Simulation summary

DFT (r2SCAN) run on GaKH2 (#63) finished: enthalpy of formation = -0.30 eV/atom
MACE-MPA-0 (machine-learned potential) run on Nb2AlTiO8 (#21) finished: enthalpy of formation = -2.89 eV/atom
DFT (PBEsol) run on L21 InCu2Sc, (001) in-plane biaxial strain of +2% finished: N(E) within ~0.2 eV of EF = 0.373 states/eV per atom, average Fermi velocity = 5.854 10⁵ m/s, energy difference ΔE with respect to the unstrained lattice = 5.254 meV/atom, average in-plane stress (tensile positive) = 2.514 GPa
SevenNet-l3i5 (machine-learned potential) run on Cu2RbCs3P2 (#6), (100) in-plane biaxial strain of -3.6% (remark: doubtful: it relaxed to a cell whose proportions differ from the given one's by over 8%) finished: energy difference ΔE with respect to the unstrained lattice = 4.221 meV/atom, average in-plane stress (tensile positive) = -0.479 GPa
DFT (r2SCAN) run on AlIn3N4 (#215), (001) in-plane biaxial strain of -1% finished: mean atomic volume = 14.0 Å³ per atom
DFT (PBEsol) run on GaSb3As4 (#164) finished: N(E) within ~0.2 eV of EF = 0.415 states/eV per atom
hybrid DFT (HSE06) run on MoCdSrBaO6 (#216) (remark: without LO-TO splitting) finished: ω_max(Γ) = 855 1/cm
DFT (r2SCAN) run on GaLi2NaI4 (#139) finished: enthalpy of formation = -1.22 eV/atom
DFT (PBEsol) run on GeSi5C2 (#38) finished: mean atomic volume = 15.0 Å³ per atom
DFT (r2SCAN) run on Mg4BeSe2Te3 (Imm2) finished: enthalpy of formation = -1.07 eV/atom
DFT (r2SCAN) run on Rh2TaB4 (#71) finished: mean atomic volume = 9.5 Å³ per atom
hybrid DFT (HSE06) run on L10 PdNi (#123) finished: magnetic moment per atom = 0.75 μ_B/atom
DFT (PBEsol) run on Mg3Ge2CN6 (C2/m) finished: electron effective mass m* = 0.49 m₀
HSE06+D3(BJ) run on Pt2ZrSSe5 (#156) finished: lowest Γ-point phonon frequency excluding acoustic modes (imaginary reported as negative) = 35.36 1/cm
hybrid DFT (HSE06) run on GaInY2N4 (#38) finished: a = 3.564 Å, b-axis length = 7.137 Å, unit-cell parameter c = 9.855 Å, density ρ = 5.543 g cm⁻³, average nearest-neighbor distance = 2.098 Å
DFT (r2SCAN) run on AlZn2Pd3 (#65), at the lattice parameters of Cu3Zn2Al finished: average nearest-neighbor distance = 2.523 Å, mean distance d_avg of the 8 nearest atoms from the Pd site = 2.538 Å